{"compound": "Al5N2P2Sb", "space_group": "R3m", "system": "uniaxial strain ε = +0.75% along [11-20]", "method": "r²SCAN", "average transverse strain [%]": -0.251}
{"compound": "B2NP", "space_group": "P-4m2", "system": "+1% uniaxial strain along [001]", "method": "r²SCAN", "average transverse strain [%]": -0.192}
{"compound": "GaAl2P2Sb", "space_group": "I-4m2", "system": "-1.2% uniaxial strain along [001]", "method": "r²SCAN", "average transverse strain [%]": 0.386}
{"compound": "CuAl2-type FeGe2", "system": "uniaxial strain ε = -0.8% along [001]", "method": "r²SCAN", "average transverse strain [%]": 0.115}
{"compound": "WVCN", "space_group": "P3m1", "system": "uniaxial strain ε = -0.8% along [11-20]", "method": "r²SCAN", "average transverse strain [%]": 0.159}
{"compound": "AgGaO2 (silver gallium oxide)", "space_group": "I-42d", "system": "uniaxial strain ε = +2.4% along [110]", "method": "HSE06", "average transverse strain [%]": -1.040}
{"compound": "Sr2ScO3Cl", "space_group": "P4/nmm", "system": "-3% uniaxial strain along [110]", "method": "r²SCAN", "average transverse strain [%]": 0.812}
{"compound": "Al2PSb", "space_group": "P3m1", "system": "uniaxial strain ε = +1.5% along [11-20]", "method": "r²SCAN", "average transverse strain [%]": -0.351}